Crystal; Space group; System; Method; Average DOS within approximately ±0.4 eV of the Fermi level [states/eV per atom]; DOS spin polarization near EF [%]; Maximum atom-resolved spin moment [μB]
La2Co2NiPt; Pmma; Pmma order with 0% unlike pairs; r²SCAN; 0.744; -27.04; 1.670